DFT results

[rev-vdW-DF2//r2SCAN+rVV10] 7.5 HBr nm⁻² on initially bare hexagonal La2O3(0001), reaction HBr(g) → HBr(surface, split or whole), 1.20 nm² cell (remark: not checked against measurements; a rebuilt layer, which a real surface needn't reach): avg. reaction energy, zero to current coverage = -2.00 eV, mean energy of reaction for raising the coverage from 5.8 per nm² to this value = -2.05 eV